Formula; Symmetry; Case; Functional; Result
β-Ga₂O₃; -; biaxial ε∥ = +2.4%, (001) plane; PBEsol; "strain energy per atom 11.11 meV/atom; mean in-plane stress (negative in compression) 7.761 GPa"
hexagonal Si₂GeSn; P6̄m2; (0001)-plane biaxial strain: +2.4%, cell clamped out of plane; GFN1-xTB (tight binding); "strain energy per atom 12.12 meV/atom; mean in-plane stress (negative in compression) 3.052 GPa"
InGa3Se2S2; P3m1; +2% uniaxial strain along [11-20]; PET-OMAD-S+D3(BJ) (machine-learned potential); "strain energy per atom 2.056 meV/atom; axial stress under uniaxial loading (tensile positive) 1.475 GPa"
monoclinic MgPb₄Se₃Te₂; Cm; +1.5% shear, axes [100] and [010]; GFN1-xTB (tight binding); "strain energy per atom -4.278 meV/atom; shear stress σs -0.048 GPa"